Calculated properties

Within r2SCAN+rVV10, the reaction O-H* + Hf(MeCp)2Me2 → O-Hf(MeCp)2Me* + CH4 (Hf(MeCp)2Me2 = dimethylbis(methylcyclopentadienyl)hafnium) at a full inhibitor layer of acetylacetone (enol) (bound by Hacac + OH* → C5H7O2* + H2O; 3.3 per nm²), less one molecule per cell, on a-HfO2 slab with 6.7 surface OH per nm² (1.19 nm² supercell) (remark: not checked against measurements; a surface atom is drawn up, over an unknown barrier; one patch of a glass that a learned potential made) is found to have a reaction energy (from the separated reactants to the adsorbed products) of -1.00 eV and a reaction energy (from the separated reactants to the separated products) of -0.88 eV.

The reaction Ru(PhEt)(Et-chd) → RuC16H22(H)* (in which its Ru-C bond parts, with what it took from the surface in brackets; Ru(PhEt)(Et-chd) = (1-ethyl-1,4-cyclohexadiene)(ethylbenzene)ruthenium) on (101)-oriented α-cristobalite SiO2 with surface Si–H species at an areal density of 4.9 nm⁻² (in-plane cell area 1.63 nm², pressure of the gas 10 Pa) was studied in transition-state theory on ωB97M-V//r2SCAN+rVV10 (remark: r2SCAN+rVV10 missed its lab check on sticking probabilities; a lower path may exist; with estimated vibrations), where its log10 of the rate constant of the reaction from the adsorbed state in s⁻¹ (250 °C) equals -4.7.

Within transition-state theory on r2SCAN+rVV10, the reaction [C4H9S]* + SiH2(NEt2)2 → NEt2* + [C4H9S]SiH2(NEt2) (SiH2(NEt2)2 = bis(diethylamino)silane) at a full inhibitor layer of butanethiol (bound by BuSH → C4H9S* + ½ H2; 5.7 per nm²), less one molecule per cell, on clean Ru(0001) (in-plane cell area 1.57 nm², pressure of the gas 10 Pa) (remark: not checked against measurements; from a constrained structure, not a true saddle; with estimated vibrations) is found to have a log10 of the prefactor of the reaction from the adsorbed state in s⁻¹ (250 °C) of 11.4 and a log10 of the rate constant of the reaction from the adsorbed state in s⁻¹ (250 °C) of -16.1.

Within transition-state theory on rev-vdW-DF2//r2SCAN+rVV10, tricarbonyl(trimethylenemethane)ruthenium adsorbed on a full inhibitor layer of isopropanol (bound by iPrOH → C3H7O* + ½ H2; 5.0 per nm²), less one molecule per cell, on clean TiN(100) (in-plane cell area 1.78 nm², pressure of the gas 10 Pa) (remark: not checked against measurements; its electronic state is in doubt; with estimated vibrations) is found to have a log10 of the equilibrium fractional coverage by the intact molecule, ignoring reactions (250 °C) of -10.0.

Bis(cyclopentadienyl)dihydridomolybdenum adsorbed on a full inhibitor layer of butanethiol (bound by BuSH → C4H9S* + ½ H2; 6.1 per nm²) on clean W(110) (1.48 nm² supercell) was studied in r2SCAN+rVV10 (remark: not checked against measurements), where its molecular adsorption energy (negative if bound) equals -0.36 eV.

Within transition-state theory on optB88-vdW//r2SCAN+rVV10 (no better than guessing on published processes), the initial uptake of (cyclopentadienyl)trimethoxohafnium with no inhibitor on clean Cu(111) versus hydroxylated monoclinic ZrO2(-111) with bridging OH at 4.5 per nm² (10 Pa precursor partial pressure) (remark: r2SCAN+rVV10 missed its lab check on sticking probabilities; first steps on ideal surfaces, not a film's selectivity; this approach missed its lab check on selectivity; uptake on ZrO2 may be too high) is found to have a log10 of the uptake rate on Cu(111) over that on ZrO2 (250 °C) of -6.0.

MoF6 adsorbed on GaN(0001), with OH on three in four of the top Ga atoms and H2O on the rest (1.05 nm² cell) was studied in HSE06-D3(BJ)//r2SCAN+rVV10 (remark: not checked against measurements; includes a surface proton's move; the polar slab has an unscreened field; the slab has a lower form), where its molecular adsorption energy (negative if bound) equals -1.67 eV.

The reaction [C4H7O2]* + Ru(tmm)(CO)3 → [C4H7O2]Ru(tmm)(CO)2* + CO (Ru(tmm)(CO)3 = tricarbonyl(trimethylenemethane)ruthenium) at a full inhibitor layer of butanoic acid (bound by nPrCOOH → C4H7O2* + ½ H2; 6.1 per nm²) on clean Cu(111) (in-plane cell area 1.48 nm², pressure of the gas 10 Pa) was studied in transition-state theory on rev-vdW-DF2//r2SCAN+rVV10 (remark: not checked against measurements; from a constrained structure, not a true saddle; the final products' energy is unknown; with estimated vibrations), where its log10 of the net rate per site in s⁻¹, ignoring competing reactions (150 °C) equals -50.6, its log10 of the net rate per site in s⁻¹, ignoring competing reactions (250 °C) equals -41.2 and its log10 of the net rate per site in s⁻¹, ignoring competing reactions (350 °C) equals -34.7.

Within transition-state theory on optB88-vdW//r2SCAN+rVV10, the reaction Mo(C6H6)2 → Mo(C6H6)* + C6H6* on bare c-TaN(100) (distorted) (in-plane cell area 1.54 nm², pressure of the gas 10 Pa) (remark: r2SCAN+rVV10 missed its lab check on sticking probabilities; a lower, reacted state exists; a structure isn't fully relaxed; from a constrained structure, not a true saddle; its electronic state is in doubt; the ideal slab's distortion is peculiar to this cell; with estimated vibrations) is found to have a log10 of the rate constant of the reaction from the adsorbed state in s⁻¹ (250 °C) of 12.4 and a log10 of the reaction probability per collision (250 °C) of 0.0.

Within r2SCAN+rVV10, the reaction O-[C10H23Si]* + MoO2Cl2 → O-MoOCl2(O[C10H23Si])* at a full inhibitor layer of (dimethylamino)dimethyl(octyl)silane (bound by SiMe2(nOct)(NMe2) + H* → SiC10H23* + C2H7N; 2.7 per nm²), less one molecule per cell, on a-Al2O3 slab with 7.2 surface OH per nm² (1.11 nm² supercell) (remark: not checked against measurements; one patch of a glass that a learned potential made; the slab has a lower form) is found to have a transition-state energy (relative to the separated reactants) of 0.35 eV, an activation barrier (from the adsorbed state) of 0.87 eV and a reaction energy (from the separated reactants to the adsorbed products) of -0.95 eV.

Within transition-state theory on HSE06-D3(BJ)//r2SCAN+rVV10, the reaction N-H* + Ru(EtCp)2 → N-Ru(EtCp)* + EtCpH (Ru(EtCp)2 = bis(ethylcyclopentadienyl)ruthenium) at a full inhibitor layer of butanethiol (bound by BuSH + NH2* → C4H9S* + NH3; 3.4 per nm²), less one molecule per cell, on Si(100)-(2×1), with one NH2 and one H on each dimer, and every NH2 on the same side of the row (1.18 nm² cell, gas at 10 Pa) (remark: not checked against measurements; crowded by its periodic images; with estimated vibrations) is found to have a log10 of the net rate per site in s⁻¹, ignoring competing reactions (150 °C) of -33.6, a log10 of the net rate per site in s⁻¹, ignoring competing reactions (250 °C) of -27.8 and a log10 of the net rate per site in s⁻¹, ignoring competing reactions (350 °C) of -23.9.